With r²SCAN+rVV10//rev-vdW-DF2, we obtain for the reaction Al(EtCp)(CH3)2* → Al(EtCp)(CH3)* + CH3* on Al-terminated RuAl(100) (remark: the same calculation in rev-vdW-DF2 missed its lab check; an adsorbate's ring lies on the surface, and has nearly left its metal) an activation barrier relative to the adsorbed reactant of 0.95 eV. With r²SCAN+rVV10//rev-vdW-DF2, we obtain for the elementary step Si3H8* → SiH3SiH2* + SiH3* on the Si-terminated tetragonal WSi2(112) slab bearing 6.4 Br per nm² (1.24 nm² cell) (remark: the same calculation in rev-vdW-DF2 missed its lab check on clean surfaces' barriers; the surface itself rearranges; the layer has a lower arrangement that the search missed; the layer rearranges into a higher form than its reference, and a lower one may exist; DFT didn't follow the whole path) an activation barrier relative to the adsorbed reactant of 1.69 eV. Calculations on H–O bond scission of OH* to H* + O* over the Hf/N termination of HfN(100) with rev-vdW-DF2 (remark: this method missed its lab check; the barrier may be too low, as DFT didn't follow the whole path) yield an activation barrier relative to the adsorbed reactant of 1.45 eV. Calculations on the elementary step CH3OH(ad) → CH3O(ad) + H(ad) on acac-modified Rh(111) (ligand density 1.3 nm⁻²) (1.57 nm² cell, acac: acetylacetonate) with optB88-vdW//rev-vdW-DF2 (remark: the same calculation in rev-vdW-DF2 missed its lab check on clean surfaces' barriers) yield an activation barrier relative to the adsorbed reactant of 0.97 eV and a reverse activation barrier from the separately adsorbed products of 0.94 eV. Calculations on SiF2I* scission to SiF2* + I* on Si-terminated ZrSi2 (021) (axis convention c < a < b) with optB88-vdW//rev-vdW-DF2 (remark: the same calculation in rev-vdW-DF2 missed its lab check) yield an activation barrier relative to the adsorbed reactant of 0.29 eV. Calculations on C2H6(ads) → C2H5(ads) + H(ads) on Al/Cu-terminated θ-CuAl2(101) with RPBE//rev-vdW-DF2 (remark: the reactant is unbound in this method, so this means little) yield an activation barrier relative to the adsorbed reactant of 1.82 eV. With rev-vdW-DF2, we obtain for *IrCl(CO)3 → *Ir(CO)3 + *Cl on CO*-precovered Ir(111), 5.8 CO* nm⁻² (1.03 nm² cell) (remark: this method missed its lab check on clean surfaces' barriers; the layer rearranges into a higher form than its reference, and a lower one may exist) an activation barrier relative to the adsorbed reactant of 0.23 eV, a transition-state energy relative to the gas-phase reactant of -2.24 eV and a ΔE_a,app (covered − clean), with gas-phase reference states of 0.95 eV. With r²SCAN+rVV10//rev-vdW-DF2, we obtain for SiClF* dissociation to SiCl* + F* on the CoSi2(110) surface exposing both Co and Si (remark: the same calculation in rev-vdW-DF2 missed its lab check) an activation barrier relative to the adsorbed reactant of 0.73 eV. With r²SCAN+rVV10//rev-vdW-DF2, we obtain for the reaction Mo(PhEt)2* → Mo(cyclo[C(CHCH3)CHCHCHCHCH])(PhEt)* + H* on Mo(321) (PhEt: ethylbenzene) (remark: the same calculation in rev-vdW-DF2 missed its lab check; an adsorbate's ring lies on the surface, and has nearly left its metal) an activation barrier relative to the adsorbed reactant of 0.43 eV. Calculations on the reaction cyclo[CH(SiCl3)CHCHCHCH]* → cyclo[CH(SiCl2)CHCHCHCH]* + Cl* on Si/Ti-terminated Ti5Si3(0001) with optB88-vdW//rev-vdW-DF2 (remark: the same calculation in rev-vdW-DF2 missed its lab check; the program warned about an electronic state) yield an activation barrier relative to the adsorbed reactant of 0.41 eV and a transition-state energy relative to the gas-phase reactant of -1.77 eV. Calculations on the reaction TiCpCl3* → TiCpCl2* + Cl* on Si-terminated C54-TiSi2(111) precovered with 3.7 N(CH3)2 per nm² (1.36 nm² cell) with optB88-vdW//rev-vdW-DF2 (remark: the same calculation in rev-vdW-DF2 missed its lab check on clean surfaces' barriers; the layer rearranges into a higher form than its reference, and a lower one may exist) yield an activation barrier relative to the adsorbed reactant of 1.26 eV and a transition-state energy relative to the gas-phase reactant of 0.41 eV. With rev-vdW-DF2, we obtain for SiHCl3(ad) → SiHCl2(ad) + Cl(ad) on Co/Si-terminated CoSi(100) precovered with CH2CHCH2 at 3.4 × 10¹⁴ cm⁻² (1.17 nm² cell) (remark: this method missed its lab check on clean surfaces' barriers; the layer rearranges into a higher form than its reference, and a lower one may exist; the barrier may be too high, as the path starts above the reactants' lowest state; the barrier may be too low, as DFT didn't follow the whole path) an activation barrier relative to the adsorbed reactant of 0.74 eV and a reverse activation barrier from the separately adsorbed products of 1.11 eV.